Calculated properties

The (101) surface of BaRuO4 [I41/a] was studied in r2SCAN, where its γ_surf equals 0.52 J/m^2.